Formula; Symmetry; Method; Result
Tl2HfF6; P-3m1; r2SCAN; "d_NN(Hf–F) 2.01 Å; d_NN(Tl–F) 2.79 Å"
TlCeMgBr6; P-31c; r2SCAN+U; saturation magnetic polarisation J_s 0.036 T
Tl2SeS2; Cmc21; r2SCAN+rVV10; "E_above_hull 29 meV atom⁻¹; E_coh 2.97 eV per atom; density 6.82 g/cm³; DFT+SOC formation energy -0.198 eV per atom"
CoRu4Al5; P4/mmm; r2SCAN; "Co 3d partial density of states at the Fermi level per eV per Co atom 0.66; Ru 4d partial density of states at the Fermi level per eV per Ru atom 1.30; Al 3p partial density of states at the Fermi level per eV per Al atom 0.15"